With r2SCAN+rVV10, we obtain for W_4 on clean α-Al2O3(0001) (no chemical reaction with the support) (remark: this method missed its lab check; the flat form isn't level) an energy of the heaped or upright form less the flat-lying form of -0.37 eV.
With RPBE, we obtain for a 4-atom W cluster on TiN(111), with a full layer of O in the places of the next N, and H on one O in three (no chemical reaction with the support) (remark: the same calculation in r2SCAN+rVV10 missed its lab check; a much lower form may have been missed; rests on an intact structure that is metastable against reacting with the surface; the flat form may be barely stable, or a saddle; an idealized termination) an energy of the heaped or upright form less the flat-lying form of -4.66 eV.
With rev-vdW-DF2, we obtain for a 2-atom Mo cluster on α-cristobalite SiO2(101) with 4.9 Si-CH3 per nm² (unreacted with the surface) (remark: the same calculation in r2SCAN+rVV10 missed its lab check; rests on an intact structure that is metastable against reacting with the surface; the flat form isn't level) an energy of the heaped or upright form less the flat-lying form of -0.13 eV.
Calculations on Ag 3-mer on clean Si(100) reconstructed p(2×2) with buckled dimers (no chemical reaction with the support) with r2SCAN+rVV10 (remark: this method missed its lab check; may include a change of the surface itself; the heaped form may be barely stable, or a saddle) yield an energy of the heaped or upright form less the flat-lying form of 1.67 eV.
With RPBE, we obtain for Mo cluster with 4 atoms on Cu(111) (no chemical reaction with the support) (remark: the same calculation in r2SCAN+rVV10 missed its lab check) an energy of the heaped or upright form less the flat-lying form of 0.91 eV.
With GGA-PBEsol, we obtain for Cu_5 cluster supported on a MoS2 monolayer (no chemical reaction with the support) (remark: the same calculation in r2SCAN+rVV10 missed its lab check) an energy of the heaped or upright form less the flat-lying form of 0.00 eV.